Task: estimate the hybrid DFT (HSE06) result for Sr3Ge2P4 (space group P21/c).
Answer: smallest HSE06 direct gap between the first and second conduction bands near the band edge (up to 5 eV) 0.00 eV

Task: estimate the DFT (r2SCAN) result for the LaGeH(131) surface (space group No. 63).
Answer: E_surf 0.9 J m⁻²

Q: What does r²SCAN+U give for Mg3FeO4 (magnesium iron oxide) (space group No. 12)?
A: The shear modulus is 96 GPa and the modulus of elasticity is 241 GPa.

Q: What does r²SCAN+rVV10 give for the (010) surface of SrLaMgTaO6 (space group Pc)?
A: The ionization potential is 6.0 eV.

Task: estimate the r²SCAN, from the Fermi surface result for Ti5Nb3 intermetallic (space group No. 123).
Answer: mean plasma energy ħω_p 3.20 eV

Q: What does DFT (r2SCAN) give for CaAg2S2 (space group P-3m1)?
A: The cell volume per atom is 21 Å^3/atom.

Q: What does DFT (r2SCAN) give for Cr4Ga2CN (space group No. 164)?
A: The calculated density is 6.66 g cm⁻³, the signed distance to the hull of all other phases (positive above) is 23 meV atom⁻¹, the cohesive energy (E_coh) is 4.28 eV/atom and the DOS at E_F is 0.48 per eV per atom.

Q: What does DFT (r2SCAN) give for ZnCrO4 (space group Cmcm)?
A: The shear modulus is 43 GPa and the modulus of elasticity is 109 GPa.

Q: What does HSE06, on the structure from r²SCAN+U give for ZnFe2V3O11 (zinc iron vanadium oxide) (space group No. 2)?
A: The HSE06 electronic dielectric constant is 4.88.

Task: estimate the DFT (r2SCAN) result for β-V3S.
Answer: computed energy gap 0.0 eV

Task: estimate the r²SCAN+DMFT at 600 K with no U on the anions, paramagnetic, at long wavelengths result for Mn2CrSbO6 (space group No. 146) (double counting: following, bands: r2scan, kelvin: 600, wavelength: 633).
Answer: long-wavelength index of refraction from dynamical mean-field theory 2.13

Q: What does DFT (r2SCAN) give for the (112) surface of SrIrIn5 (space group P4/mmm)?
A: The E_surf is 0.8 J m⁻².

Q: What does DFT (r2SCAN) give for CaNiSi2 (calcium nickel silicide) (space group No. 63)?
A: The calculated density is 3.86 g cm⁻³, the signed distance to the hull of all other phases (positive above) is -12 meV atom⁻¹, the cohesive energy (E_coh) is 4.63 eV/atom and the DOS at E_F is 0.39 per eV per atom.

Q: What does Boltzmann equation in r²SCAN+rVV10, with Cu's mass set to 160 give for CuAlSnSe4 (copper aluminum tin selenide) (space group No. 82) (temperature: 300, mass of: Cu, mass: 160.0)?
A: The κ_l,avg (300 K, BTE, r2SCAN, mass of one element modified) is 3.79 W/(m K), the lattice thermal conductivity along the most conductive direction at 300 K (BTE, r2SCAN, atomic mass of one element changed) is 4.04 W/(m K), the smallest principal component of the lattice thermal conductivity tensor at 300 K from the Boltzmann transport equation with r²SCAN and a modified mass for one element is 3.67 W/(m K), the κ_lat anisotropy ratio (max/min) at 300 K from the r2SCAN phonon BTE with mass substitution on a single element is 1.10, the κ_lat (avg., isotopically pure, 300 K, r2SCAN-BTE, mass of one element modified) is 3.84 W/(m K) and the mean phonon Γ/ω at 300 K (r2SCAN BTE, atomic mass of one species altered) is 1.59 %.

Q: What does DFT (r2SCAN) give for ordered CaZr0.25Ti0.75GeO5 (space group No. 2)?
A: The bulk modulus B_0 is 116 GPa.

Task: estimate the hybrid DFT (HSE06) result for Ca2LaSnN (calcium lanthanum tin nitride) (space group No. 123).
Answer: phonon mean-free-path at a normalised accumulated thermal conductivity of 0.5 at 300 K (Peierls–Boltzmann equation, HSE06) 7.4 nm, HSE06-BTE ratio of four-phonon to total scattering for heat-conducting modes at T = 300 K 28.3 % and proportion of κ_lat remaining with grain-boundary scattering in 50 nm grains at 300 K (HSE06 hybrid functional) 79 %

Task: estimate the r²SCAN+rVV10 result for CaIn (space group Pm-3m).
Answer: shear modulus 23 GPa and modulus of elasticity 58 GPa

Q: What does r²SCAN+rVV10, for the best-conducting or the mean polarisation give for CaBi3O6 (calcium bismuth oxide) (space group No. 148)?
A: The energy of the lowest-lying plasmon mode for the most conducting or the mean polarization is 1.72 eV.

Task: estimate the r²SCAN+D4, with independent particles result for 1T-ZrTe2.
Answer: k_film(248 nm) 2.22 and thin-film refractive index (n) at λ = 248 nm 2.09

Q: What does phonons at Γ and the response to a field (r²SCAN+U) give for Ba2ZnWO6 (barium zinc tungsten oxide) (space group No. 225)?
A: The total (electronic + ionic) dielectric constant passed to AMSET is 31.9 and the effective polar optical phonon energy ħω_po is 62 meV.

Task: estimate the r²SCAN+rVV10 result for Ca3Rh2Bi3 intermetallic (space group No. 63).
Answer: cell volume per atom 25 Å^3/atom

Task: estimate the Boltzmann equation in PET-MAD, on a structure that the potential relaxed and DFT didn't result for ordered Mg0.5Cd0.5Te (space group No. 115) (temperature: 300).
Answer: isotropic average of the lattice thermal conductivity κ_l at 300 K from MLP-based BTE calculations 6.05 W/(m K), κ_L along the highest-κ_L direction (BTE, MLIP, 300 K) 6.16 W/(m K), lowest directional lattice thermal conductivity at 300 K from the Boltzmann transport equation with a machine-learning interatomic potential 5.84 W/(m K), max/min LTC anisotropy at 300 K (MLIP-BTE) 1.05, Tr(κ_L)/3 of the isotope-pure crystal at 300 K from the phonon Boltzmann equation with an ML interatomic potential 6.20 W/(m K) and MLIP-predicted mean relative line width of the phonon modes at 300 K from the Peierls-Boltzmann equation 1.21 %

Task: estimate the DFT (PBEsol) result for a (111)-oriented surface of Ca3Pd2Ga2 intermetallic (space group No. 57).
Answer: E_surf 0.9 J m⁻²

Q: What does GW (G₀W₀@r²SCAN) give for CaBi2Te4 (space group R-3m) (start: r²SCAN)?
A: The computed energy gap is 1.4 eV.

Task: estimate the DFT (r2SCAN) result for the Cu3Au-type VIr3(111) surface.
Answer: E_surf 2.8 J m⁻²

Task: estimate the anisotropic Eliashberg theory in r²SCAN result for CrB-type NbB (space group No. 63).
Answer: anisotropic Eliashberg T_c (r2SCAN) 0.0 K
As measured, it has a superconducting temperature of 8.25 K (Bf).

Task: estimate the DFT (r2SCAN) result for Ba5CdAl5 intermetallic (space group No. 187).
Answer: heat of formation -0.3 eV/atom

Task: estimate the DFT (r2SCAN) result for Ni6ZnSb (nickel zinc antimonide) (space group No. 225).
Answer: total magnetic moment per atom 0.2 Bohr magnetons per atom

Q: What does DFT (r2SCAN) give for ZnMn2Te4 (zinc manganese telluride) (space group No. 227)?
A: The calculated density is 5.94 g cm⁻³, the signed distance to the hull of all other phases (positive above) is 45 meV atom⁻¹, the cohesive energy (E_coh) is 2.89 eV/atom and the DOS at E_F is 0.38 per eV per atom.

Task: estimate the the Boltzmann equation for a metal (on r²SCAN's electron-phonon coupling, with PBEsol's spin-orbit correction) result for Sc4GeTe3 (space group R3m) (spin-orbit: if heavy).
Answer: phonon-limited electrical resistivity at 300 K (r2SCAN, including any spin-orbit correction) 51.92 micro-ohm cm, smallest principal value of the phonon-limited resistivity tensor at 300 K 47.20 micro-ohm cm, electrical resistivity anisotropy ratio (max/min) 1.37, electron mean free path λ at 300 K (r2SCAN, with any SOC correction) 5.5 nm, electron Drude lifetime τ_D at T = 300 K from r2SCAN, with spin–orbit correction if any 12.7 fs and r2SCAN square-wire resistivity ρ (w = 8 nm, T = 300 K, any SOC correction included) 69.3 micro-ohm cm

Q: What does DFT (r2SCAN) give for RaZrO3 (radium zirconium oxide) (space group No. 221)?
A: The computed Kane energy E_P of the lowest direct interband transition is 0.81 eV.

Task: estimate the DFT (r2SCAN) result for MgBe2Se3 (magnesium beryllium selenide) (space group No. 9).
Answer: calculated density 3.88 g cm⁻³, signed distance to the hull of all other phases (positive above) 49 meV atom⁻¹ and cohesive energy (E_coh) 3.89 eV/atom